First-principles data

La₄Zn₃Si₅ (P6̄m2), Zn-site Ag (Ag_{Zn}) (site 1 of 2), on 1 of 9 sublattice sites by mBEEF (remark: doubtful: it includes the strain energy of another functional's geometry) → energy of substitution 0.28 eV
Ag₂CdGeS₄ (Pmn2₁), Ge-site Bi (Bi_{Ge}), on 1 of 4 sublattice sites by LDA (remark: doubtful: it includes the strain energy of another functional's geometry) → energy of substitution 1.56 eV